Computed values

compound  space group  theory  formation energy per atom [eV/atom]
Li2SrZn2Ge2  R-3m  r2SCAN  -0.51